First-principles data

(001) C14H6K2O18Tb2 surface in #2, terminated by K over O, from the bulk band edges by r2SCAN+rVV10 (remark: 4f levels left out) → ionization potential 6.9 eV
CdCuAgSiSe4 in #82, Sr_Ag by HSE06 hybrid DFT → transition level above valence band (+1/0) 1.36 eV, transition level below conduction band (+1/0) 0.01 eV
B1 lead sulphide, H_i by HSE06 hybrid DFT → transition level above valence band (+1/0) 0.81 eV, transition level below conduction band (+1/0) 0.00 eV
CuAu-ordered copper aluminum sulfide, N_S by HSE06 hybrid DFT (remark: further charges may be stable) → transition level above valence band (0/-1) 0.69 eV, transition level below conduction band (0/-1) 2.07 eV
monoclinic hafnium dioxide in #14, F_O–Nb_Hf center by r2SCAN meta-GGA (remark: some electrons of F_O–Nb_Hf(-3) may be the host's own) → metastable transition level above valence band (-2/-3) 4.61 eV
(100) SrLiN surface in #131, terminated by half a plane of Li2N over Sr2N, from the bulk band edges by r2SCAN meta-GGA → ionization potential 2.7 eV
(112) alpha-potassium hydrogen fluoride surface in #140, terminated by F over K2H2F2 by r2SCAN meta-GGA → surface energy 0.2 J/m²
Li2CeMnCl8 in P2/m by r2SCAN+U+rVV10 → exfoliation energy 11.2 meV/Å², exfoliation energy 46 meV/atom, exfoliation energy from a better stacking 11.5 meV/Å², layer ionisation energy 7.17 eV
ordered BeGe0.5Si0.5P2 in #82, Si_Be, lattice site 2a (0 0 0), growth environment most favourable for its incorporation by r2SCAN with HSE06 band edges (remark: further charges may be stable) → formation energy with Fermi level in mid gap 0.56 eV
scandium sesquisulfide in #2, N_S, on the 2i (0.34, 0.62, 0.12) site by r2SCAN with HSE06 band edges → transition level above valence band (+1/-1) 0.21 eV, transition level below conduction band (+1/-1) 2.02 eV
(011) ZrScCuS4 surface in #74, terminated by half a plane of Sc over Cu by r2SCAN meta-GGA → outer atoms move out from slab middle (Sc) -0.38 Å
ordered Sr0.8Ca0.2O in #87, La_Sr, growth conditions giving the lowest defect formation energy by r2SCAN with HSE06 band edges (remark: further charges may be stable) → formation energy with Fermi level in mid gap -1.64 eV
(001) lanthanum zinc pentaborate surface in #14, terminated by BO (out of BO2) over O (out of BO2) and B, from the bulk band edges by HSE06 hybrid DFT → electron affinity 1.2 eV
wurtzite aluminium nitride in #186, Ru_Al, growth conditions giving the lowest defect formation energy by r2SCAN with HSE06 band edges → formation energy with Fermi level at valence band top (charge +3) 0.30 eV, formation energy with Fermi level at valence band top (charge +2) 0.62 eV, formation energy with Fermi level at valence band top (charge +1) 1.73 eV, formation energy with Fermi level at valence band top (charge 0) 4.68 eV, formation energy with Fermi level at valence band top (charge -1) 8.37 eV, formation energy with Fermi level at valence band top (charge -2) 12.79 eV
Ti3Mg2O8 in #186, Li_Mg, Wyckoff position 2b at (1/3, 2/3, 0), growth conditions that minimize the defect formation energy by r2SCAN with HSE06 band edges → formation energy with Fermi level in mid gap 0.43 eV
hexagonal gallium sesquisulfide, Si_Ga, 6a site at (0.02, 0.36, 0.66) by r2SCAN with HSE06 band edges → unpaired electrons (charge +1) 0.00, unpaired electrons (charge 0) 1, unpaired electrons (charge -1) 0.00